formula, case, method, remark, "σ_ion (total, electron impact, 50 eV) [Å²]", "σ_ion (total, electron impact, 70 eV) [Å²]", "σ_ion (total, electron impact, 100 eV) [Å²]", "σ_ion (total, electron impact, 200 eV) [Å²]", "σ_ion (total, electron impact, 500 eV) [Å²]", "σ_ion (total, electron impact, 1000 eV) [Å²]"
gaseous Nb(NtBu)(NEt2)3, name: (tert-butylimido)tris(diethylamido)niobium (TBTDEN), binary-encounter-Bethe (BEB) theory on Hartree-Fock orbitals with an ωB97M-V threshold, not checked against measurements; Hartree-Fock's electronic state may differ from DFT's, 51.7, 55.2, 54.1, 43.2, 25.4, 15.4
gaseous W(NH2)3, name: triamidotungsten, binary-encounter-Bethe (BEB) theory on Hartree-Fock orbitals with an ωB97M-V threshold, not checked against measurements; Hartree-Fock's electronic state may differ from DFT's, 12.9, 13.5, 13.2, 10.5, 6.23, 3.79
gaseous IrCp2, name: bis(cyclopentadienyl)iridium, binary-encounter-Bethe (BEB) theory on Hartree-Fock orbitals with an ωB97M-V threshold, not checked against measurements; Hartree-Fock's electronic state may differ from DFT's, 27.6, 28.9, 28.0, 22.1, 13.0, 7.86
gaseous Pt(PMe3), name: (trimethylphosphine)platinum, binary-encounter-Bethe (BEB) theory on Hartree-Fock orbitals with an ωB97M-V threshold, not checked against measurements; its ionization threshold is unsure; Hartree-Fock's electronic state may differ from DFT's, 19.9, 20.6, 19.8, 15.5, 9.01, 5.44
gaseous FeMe, name: methyliron, binary-encounter-Bethe (BEB) theory on Hartree-Fock orbitals with an ωB97M-V threshold, not checked against measurements; Hartree-Fock's electronic state may differ from DFT's, 6.74, 6.88, 6.60, 5.30, 3.25, 2.03
gaseous SbS, name: antimony monosulfide, binary-encounter-Bethe (BEB) theory on Hartree-Fock orbitals with an ωB97M-V threshold, not checked against measurements, 8.79, 8.53, 7.71, 5.51, 2.99, 1.75
gaseous Zr(MeCp), name: (methylcyclopentadienyl)zirconium, binary-encounter-Bethe (BEB) theory on Hartree-Fock orbitals with an ωB97M-V threshold, not checked against measurements; Hartree-Fock's electronic state may differ from DFT's; a ground state's spin is unsure, 18.9, 19.3, 18.4, 14.2, 8.18, 4.93
gaseous Ru(CO)(NH3), name: ammine(carbonyl)ruthenium, binary-encounter-Bethe (BEB) theory on Hartree-Fock orbitals with an ωB97M-V threshold, not checked against measurements; Hartree-Fock's electronic state may differ from DFT's, 12.2, 12.8, 12.6, 10.3, 6.21, 3.81
gaseous ScF, name: scandium monofluoride, binary-encounter-Bethe (BEB) theory on Hartree-Fock orbitals with an ωB97M-V threshold, not checked against measurements; its ionization threshold is unsure; Hartree-Fock's electronic state may differ from DFT's; spin-contaminated, 5.07, 5.18, 5.02, 4.11, 2.53, 1.57
gaseous CoMe(CO)3, name: tricarbonyl(methyl)cobalt, binary-encounter-Bethe (BEB) theory on Hartree-Fock orbitals with an ωB97M-V threshold, not checked against measurements; its ionization threshold is unsure; Hartree-Fock's electronic state may differ from DFT's; a ground state's spin is unsure, 11.9, 13.4, 13.9, 12.2, 7.84, 4.96
gaseous TaCl2I, name: dichloroiodotantalum, binary-encounter-Bethe (BEB) theory on Hartree-Fock orbitals with an ωB97M-V threshold, not checked against measurements; Hartree-Fock's electronic state may differ from DFT's; a ground state's spin is unsure, 15.1, 15.4, 14.5, 11.0, 6.26, 3.75
gaseous Ru(CO)3(OH2), name: aquatricarbonylruthenium, binary-encounter-Bethe (BEB) theory on Hartree-Fock orbitals with an ωB97M-V threshold, not checked against measurements; Hartree-Fock's electronic state may differ from DFT's, 14.7, 16.1, 16.2, 13.7, 8.50, 5.27